PBEsol run on cubic Al₂Pd in #225, +2.25% shear strain between [110] and [001] (remark: without LO-TO splitting) finished: ω_max(Γ) = 284 cm-1
LDA run on orthorhombic InRbSe in #63, +2% uniaxial strain along [010] (remark: without LO-TO splitting) finished: ω_max(Γ) = 192 cm-1
PET-OMat-S (machine-learned potential) run on rhombohedral Pb₂S₂Se₃Zn₃ in #160 (remark: without LO-TO splitting) finished: ω_max(Γ) = 291 cm-1
HISS+SOC run on orthorhombic Pd₂Ta in #63, +1.6% biaxial strain in the (001) plane (remark: doubtful; without LO-TO splitting) finished: ω_max(Γ) = 221 cm-1